Q: What does r²SCAN give for Pu5Pb4 (P63/mcm)?
A: The net magnetic moment is 3.2 μB per atom.

Q: What does r²SCAN give for V4SiSe4S4 (F-43m)?
A: The mean Bader charge (V) is 1.42 e, the mean Bader charge (Si) is 2.09 e, the mean Bader charge (Se) is -1.02 e and the mean Bader charge (S) is -0.93 e.

Task: estimate the r²SCAN result for Rh2CrSi (Cmcm).
Answer: mean Bader basin volume (Rh) 16.4 Å³, mean Bader basin volume (Cr) 10.2 Å³ and mean Bader basin volume (Si) 10.3 Å³

Q: What does HSE06 give for C26H10F2N4Se2 (P-1)?
A: The calculated least direct gap is 0.86 eV and the calculated band gap with spin-orbit coupling is 0.81 eV.